reaction Rh(C2H4)2(Cp)* → Rh(cyclo[CCHCHCHCH])(C2H4)2* + H* on Rh(211) precovered with 11.2 H per nm², 1.78 nm² surface supercell | optB88-vdW//rev-vdW-DF2 (remark: the same calculation in rev-vdW-DF2 missed its lab check on clean surfaces' barriers; the clean surface was searched harder than the layer; the clean surface's value is doubtful) | transition-state destabilization relative to the clean surface, both energies referenced to the gas (positive = less stable) 1.06 eV
reaction Ru(C6H6)(chd)* → Ru(C6H6)* + chd* on Ru(10-15) precovered with 1.2 chd per nm², 1.69 nm² cell, chd: 1,3-cyclohexadiene | r²SCAN+rVV10//rev-vdW-DF2 (remark: the same calculation in rev-vdW-DF2 missed its lab check on clean surfaces' barriers; DFT didn't follow the whole path; it binds differently on the clean surface) | transition-state destabilization relative to the clean surface, both energies referenced to the gas (positive = less stable) 0.66 eV